| Formula | Space group | System | Theory | Remark | Surface energy γ [J/m²] |
|---|---|---|---|---|---|
| Cd₄O₃Te(331) slab | P4̄3m, no. 215 | - | r²SCAN | - | 0.4 |
| SnCa₂S₄(001) slab | Cmcm, no. 63 | - | r²SCAN+rVV10 | perhaps lowered by a distortion | 0.5 |
| CaCeBiAuO6 | Pm | (100) surface | r²SCAN | - | 0.8 |
| Cr₂Se₂S(213) slab | P1̄, no. 2 | - | r²SCAN+rVV10 | - | 0.9 |